Simulation summary

crystal; symmetry; theory; result
InBi2; P-3m1; r2SCAN+rVV10; formation energy per atom 0.04 eV/atom
MgAl2Se4; No. 166; HSE06+D3; mean atomic volume 22.9 Å3/atom
Ba4Al4Ge3Si; No. 194; r2SCAN+rVV10; "modulus of rigidity (G) 40 GPa; Young's modulus 95 GPa"
Si2TeS3; No. 14; r2SCAN+rVV10; "D_calc 2.91 g cm⁻³; signed distance to the hull of all other phases (positive above) 43 meV/atom; atomisation energy per atom 4.10 eV/atom"